* AgHfZr<sub>4</sub> (P4/mmm, tetragonal): PET-OMAD-S (machine-learned potential) bulk modulus 94 GPa